Computed values

Formula, Symmetry, Case, Method, Remark, Surface energy σ [J m-2]
(100)-oriented Pb3STe2 surface, I4/mmm, 6.7 Å thick film, DFT (LDA), doubtful: it includes the strain energy of another functional's geometry, 0.59